When WMo3 [Fm-3m] (at 5 GPa) is calculated with DFT (PBEsol), the mean atomic volume is 15.2 Å^3/atom. When Pb2GeI6 [R-3m] is calculated with rVV10, the ρ is 5.682 g/cc, the average nearest-neighbour interatomic distance is 3.209 Å, the cell length a is 4.486 Å, the c-axis lattice parameter is 62.80 Å and the average of the 3 shortest interatomic distances from the I site is 3.209 Å.